Calculated properties

Hf2Ti2IrCu (P4/mmm)
functional: r2SCAN+SOC
density of states within about 0.2 eV of the Fermi energy: 0.423 states/eV per atom

Ti1 V2 W1 (Immm)
functional: AM05
density of states within about 0.2 eV of the Fermi energy: 1.365 states/eV per atom
⟨v$_F$⟩: 3.100 10⁵ m/s

C1 Ga1 Mo2 (P-6m2)
functional: PBEsol
density of states within about 0.2 eV of the Fermi energy: 0.581 states/eV per atom
⟨v$_F$⟩: 3.751 10⁵ m/s
relative energy vs. the P63/mmc polymorph: 67.87 meV/atom

TiVFeCo (F-43m), +0.8% biaxial strain in the (001) plane
functional: PBEsol
density of states within about 0.2 eV of the Fermi energy: 0.965 states/eV per atom
⟨v$_F$⟩: 2.322 10⁵ m/s
spin polarization near the Fermi level: 58.21 %
maximum local spin moment: 1.039 μ_B
energy difference ΔE with respect to the unstrained lattice: 1.071 meV/atom
mean in-plane stress σ$_∥$ (positive = tensile): 2.196 GPa

arsenic monosulfide (AsS) (Fm-3m)
functional: rev-vdW-DF2
remark: doubtful
density of states within about 0.2 eV of the Fermi energy: 0.643 states/eV per atom

Ag2 Au4 Bi3 (C2/m), at the lattice parameters of Au$_4$Ag$_2$In$_3$
functional: rVV10
density of states within about 0.2 eV of the Fermi energy: 0.361 states/eV per atom

Ga2 Mo3 (P4/mbm)
functional: PBEsol
density of states within about 0.2 eV of the Fermi energy: 0.746 states/eV per atom
Voigt–Reuss–Hill shear modulus: 99.68 GPa
polycrystalline Young's modulus (Hill): 259.7 GPa
C11: 313.2 GPa
C12: 195.7 GPa
C13: 162.4 GPa

Re1 S4 Se2 Ta2 (P3m1)
functional: r2SCAN+rVV10
density of states within about 0.2 eV of the Fermi energy: 0.564 states/eV per atom
maximum local spin moment: 0.602 μ_B

Mo2 Nb1 O6 Ti1 (R3)
functional: r²SCAN
density of states within about 0.2 eV of the Fermi energy: 0.199 states/eV per atom
spin polarization near the Fermi level: -90.04 %
maximum local spin moment: 1.848 μ_B

Ni2CoAgIn2 (Amm2), on the lattice of Ni2AuAgIn2
functional: PBEsol
density of states within about 0.2 eV of the Fermi energy: 0.927 states/eV per atom
spin polarization near the Fermi level: -46.67 %
maximum local spin moment: 1.836 μ_B

Al6 Cu1 Ni2 (Immm)
functional: MS0
density of states within about 0.2 eV of the Fermi energy: 0.369 states/eV per atom

SrMgAg2Au3 (C2), on the lattice of CaMgAg2Au3
functional: HSE06
density of states within about 0.2 eV of the Fermi energy: 0.321 states/eV per atom

Ag1 Ba1 Ga2 (Cmcm)
functional: r²SCAN
density of states within about 0.2 eV of the Fermi energy: 0.451 states/eV per atom

Al4 Pd5 Y1 (P4/mmm), +1.5% strain along the [100] axis, no transverse cell relaxation
functional: HSE06
remark: doubtful
density of states within about 0.2 eV of the Fermi energy: 0.317 states/eV per atom

Si2Te3 (P-31m), +2.25% shear strain between [1-100] and [11-20]
functional: OFR2
density of states within about 0.2 eV of the Fermi energy: 0.370 states/eV per atom

Li1 Mo1 Zr2 (P4/mmm)
functional: r²SCAN
density of states within about 0.2 eV of the Fermi energy: 1.046 states/eV per atom
⟨v$_F$⟩: 2.996 10⁵ m/s

Lu1 Zn2 (P6/mmm)
functional: PBEsol
density of states within about 0.2 eV of the Fermi energy: 0.579 states/eV per atom
⟨v$_F$⟩: 6.004 10⁵ m/s

Ge1 In2 O2 (I4/mmm)
functional: AM05
density of states within about 0.2 eV of the Fermi energy: 0.463 states/eV per atom

Cu1 Ga1 In1 Pt1 (F-43m)
functional: mBEEF
density of states within about 0.2 eV of the Fermi energy: 0.236 states/eV per atom
⟨v$_F$⟩: 11.23 10⁵ m/s

Cd2 In1 Rh3 (P4/mmm)
functional: r²SCAN
density of states within about 0.2 eV of the Fermi energy: 0.442 states/eV per atom
Voigt–Reuss–Hill shear modulus: 65.45 GPa
polycrystalline Young's modulus (Hill): 172.6 GPa
C11: 209.7 GPa
C12: 135.2 GPa
C13: 133.4 GPa

Fe1 Ga1 Ni2 (P4/mmm), P = 5 GPa
functional: rVV10
density of states within about 0.2 eV of the Fermi energy: 0.888 states/eV per atom
⟨v$_F$⟩: 1.983 10⁵ m/s
spin polarization near the Fermi level: -75.11 %
maximum local spin moment: 2.410 μ_B
magneto-crystalline anisotropy energy per atom (positive values indicate an easy axis): 0.060 meV/atom
magnetocrystalline anisotropy energy density (positive for an easy axis): 0.819 MJ/m³

Au1 Bi1 Li2 (Cmcm)
functional: HSE06
density of states within about 0.2 eV of the Fermi energy: 0.084 states/eV per atom

Cu4 Mg1 Sn2 Sr1 (R-3m)
functional: OFR2
density of states within about 0.2 eV of the Fermi energy: 0.306 states/eV per atom

CrNi3 (Pmmm)
functional: r²SCAN
density of states within about 0.2 eV of the Fermi energy: 1.103 states/eV per atom
⟨v$_F$⟩: 2.160 10⁵ m/s
spin polarization near the Fermi level: 12.03 %
maximum local spin moment: 2.443 μ_B

Hf2 N4 Ti1 Zr1 (C2/m), +2% strain along the [100] axis, no transverse cell relaxation
functional: r²SCAN
density of states within about 0.2 eV of the Fermi energy: 0.361 states/eV per atom
energy difference ΔE with respect to the unstrained lattice: 6.007 meV/atom
uniaxial tensile stress (negative in compression): 8.758 GPa

Al1 Ir1 Lu1 (P-62m), (0001)-plane biaxial strain: -1.2%
functional: PBEsol
density of states within about 0.2 eV of the Fermi energy: 0.645 states/eV per atom
energy difference ΔE with respect to the unstrained lattice: 1.839 meV/atom
mean in-plane stress σ$_∥$ (positive = tensile): -0.817 GPa

purple plague (AuAl$_2$) (Fm-3m)
functional: HSEsol
density of states within about 0.2 eV of the Fermi energy: 0.260 states/eV per atom
⟨v$_F$⟩: 12.79 10⁵ m/s

Ba1 Ni1 Pb3 (I4mm)
functional: TM
density of states within about 0.2 eV of the Fermi energy: 0.402 states/eV per atom

B27 titanium monosilicide, sheared by +2.4% between the [001] and [100] axes
functional: r²SCAN
density of states within about 0.2 eV of the Fermi energy: 0.281 states/eV per atom
energy difference ΔE with respect to the unstrained lattice: 2.748 meV/atom
shear stress τ: 2.471 GPa

Se2 Sn2 Ti1 Zr1 (P4mm), P = 4 GPa
functional: LAK
density of states within about 0.2 eV of the Fermi energy: 0.339 states/eV per atom

Tl1 Zr5 (Cmmm)
functional: PBEsol
density of states within about 0.2 eV of the Fermi energy: 1.147 states/eV per atom

Al1 K2 O6 Ta1 (Fm-3m), -3% uniaxial deformation along [001]
functional: HISS
density of states within about 0.2 eV of the Fermi energy: 0.434 states/eV per atom
energy difference ΔE with respect to the unstrained lattice: 9.533 meV/atom
uniaxial tensile stress (negative in compression): -9.375 GPa